Simulation summary

| Formula | Symmetry | Method | Result |
|---|---|---|---|
| B3 Nb1 Rh1 | Cmcm, orthorhombic | r2SCAN | interband ε2 (0.5 eV) 51; interband ε2 (0.75 eV) 42; interband ε2 (1 eV) 35; interband ε2 (1.25 eV) 32; interband ε2 (1.5 eV) 28; interband ε2 (2 eV) 25 |
| B1 Mg1 N1 Ni1 | P4/nmm, tetragonal | r2SCAN | interband ε2 (3 eV) 8.5; interband ε2 (5 eV) 6.1 |
| Mg7 Pd2 Zn2 | C2/m, monoclinic | r2SCAN | interband ε2 (3 eV) 7.4; interband ε2 (5 eV) 2.7 |
| Mg6Rh5Pt | Immm | r2SCAN | interband ε2 (3 eV) 8.0; interband ε2 (5 eV) 5.8 |
| Cu1 Te2 Zn1 | R3m, rhombohedral | r2SCAN+rVV10 | interband ε2 (0.5 eV) 26; interband ε2 (0.75 eV) 19; interband ε2 (1 eV) 11; interband ε2 (1.25 eV) 3.8; interband ε2 (1.5 eV) 1.5; interband ε2 (2 eV) 0.57 |
| B1 Ir6 Mn2 | Fm-3m, cubic | r2SCAN | interband ε2 (3 eV) 20; interband ε2 (5 eV) 7.4 |
| Ga9 Hf2 Sc1 | P4/mmm, tetragonal | r2SCAN | interband ε2 (3 eV) 17; interband ε2 (5 eV) 12 |
| Al2 Cu5 Zn1 | I41/amd, tetragonal | r2SCAN | interband ε2 (3 eV) 16; interband ε2 (5 eV) 6.0 |
| Ag1 V3 | Cmmm, orthorhombic | r2SCAN | interband ε2 (0.5 eV) 91; interband ε2 (0.75 eV) 66; interband ε2 (1 eV) 49; interband ε2 (1.25 eV) 40; interband ε2 (1.5 eV) 34; interband ε2 (2 eV) 22 |
| La6MgCo2 | C2/m | r2SCAN | interband ε2 (3 eV) 12; interband ε2 (5 eV) 5.0 |
| Au3 Bi4 Pd1 Sr2 | P-4m2, tetragonal | r2SCAN+rVV10 | interband ε2 (0.5 eV) 36; interband ε2 (0.75 eV) 43; interband ε2 (1 eV) 32; interband ε2 (1.25 eV) 24; interband ε2 (1.5 eV) 15; interband ε2 (2 eV) 17 |
| Bi3 Hf1 Zr12 | Pmmm, orthorhombic | r2SCAN | interband ε2 (3 eV) 12; interband ε2 (5 eV) 10 |